First-principles data

Calculations on MnFe2MgN in P4/mmm, #123 (ε_biax = -1% in the (001) plane) with PBEsol+DMFT yield a calculated band gap of 0.0 eV.
With LDA, we obtain for MnFe2Ni in P4/mmm, #123 (ε_biax = +1.6% in the (001) plane) (remark: doubtful) a calculated band gap of 0.0 eV.